Calculated properties

monoclinic Ca2(BO3)Cl (space group #14); DFT (r2SCAN); E_form: -3.08 eV per atom
triclinic C8H16Cl2O4Pu (space group #2); r²SCAN+rVV10; distance between the nearest hydrogen and carbon atoms: 1.09 Å; distance between the nearest carbon and oxygen atoms: 1.44 Å; distance between the nearest plutonium and oxygen atoms: 1.74 Å; distance between the nearest plutonium and chlorine atoms: 2.67 Å; distance between the nearest hydrogen and chlorine atoms: 2.69 Å
monoclinic Sr2LuSbO6 (space group #12); DFT (r2SCAN); electron effective mass along [010]: 0.39 m_e; electron effective mass perpendicular to that direction: 0.42 m_e
monoclinic CoInCrS3 (space group #11); DFT (r2SCAN); distance between the nearest cobalt and sulfur atoms: 2.21 Å; distance between the nearest chromium and sulfur atoms: 2.39 Å; distance between the nearest indium and sulfur atoms: 2.96 Å